compound, symmetry, case, theory, remark, result
ZrTaCo4, F-43m, "Y substituting for Zr, 1 in 4", HSE06 hybrid DFT, -, electronic density of states near the Fermi level (within about 0.4 eV) 0.508 states/eV per atom; spin polarization P close to the Fermi level 29.66 %; total magnetization of the cell 20.96 μ_B; largest local spin magnetic moment μ_spin 1.880 μ_B
Zn6Cu6Mg, "P6/mmm, #191", -, vdW-DF3-opt1, -, electronic density of states near the Fermi level (within about 0.4 eV) 0.279 states/eV per atom
PdLaP, "P63/mmc, #194", "Pt(Pd), 1 out of 8", DFT (PBEsol), doubtful, electronic density of states near the Fermi level (within about 0.4 eV) 0.397 states/eV per atom
HgSn2PbSe4, "P2/m, #10", -, vdW-DF2, -, electronic density of states near the Fermi level (within about 0.4 eV) 0.321 states/eV per atom
Mg2ScGe, P4/mmm, -, HSE06 hybrid DFT, -, electronic density of states near the Fermi level (within about 0.4 eV) 0.287 states/eV per atom
L12 InAg3, -, "Mg(In), 1 out of 8", DFT (PBEsol), -, electronic density of states near the Fermi level (within about 0.4 eV) 0.295 states/eV per atom
Ni2W3N, "P4132, #213", "C(N), 1 out of 4", r2SCAN+rVV10, -, electronic density of states near the Fermi level (within about 0.4 eV) 0.612 states/eV per atom
Ga2YSb, "P4/mmm, #123", -, DFT (PBEsol), -, electronic density of states near the Fermi level (within about 0.4 eV) 0.363 states/eV per atom
Pt2Mo, "Cmcm, #63", "Vac(Pt)[0], calculated in a cell of 36 atoms", HSE06 hybrid DFT, -, electronic density of states near the Fermi level (within about 0.4 eV) 0.426 states/eV per atom
CaSr4Ba, "Amm2, #38", -, HSE06 hybrid DFT, -, electronic density of states near the Fermi level (within about 0.4 eV) 1.258 states/eV per atom; G_VRH 6.69 GPa; polycrystalline Young's modulus (Hill) 16.77 GPa; max. Γ phonon freq. (computed cell) 101.1 cm^-1; alloy formation enthalpy from the P-62m parent compounds Ba5Ca and Sr5Ca 3.320 meV atom⁻¹; νH 0.253
ZnCu2Zr2, "P4/mbm, #127", "Hg(Zn), 1 out of 6", r2SCAN meta-GGA, -, electronic density of states near the Fermi level (within about 0.4 eV) 0.817 states/eV per atom
Sn4GeSi3, R3m, "neutral Si vacancy (next to 4 Si), 32-atom cell", HSE06 hybrid DFT, "doubtful: the average over energy may be far from the value at the Fermi level itself, and can even change the other way", electronic density of states near the Fermi level (within about 0.4 eV) 0.174 states/eV per atom